Simulation summary

With r2SCAN, we obtain for AuNaCs (I4/mmm) an atomic volume of 38.0 Å³ per atom.
Calculations on GaCu₂Sc (P6₃/mmc) with r2SCAN (remark: metallic, and in good metals electrons carry most of the heat) yield a ratio of bulk modulus to shear modulus of 1.96, a longitudinal sound velocity v_L of 5.41 km/s, a shear sound velocity of 2.98 km/s, an average sound speed v_avg of 3.33 km/s, a characteristic Debye temperature Θ of 401 K and a minimum lattice contribution to the thermal conductivity of 1.0 W/(m·K).